DFT results

* ordered K$_2$Na$_{0.5}$Li$_{0.5}$BP$_2$ in Cm: DFT-r2SCAN elastic Debye temperature 277.3 K